First-principles data

Within r2SCAN meta-GGA, UPO (space group P4/nmm, tetragonal) is found to have a magnetic moment of 0.86 μB per atom.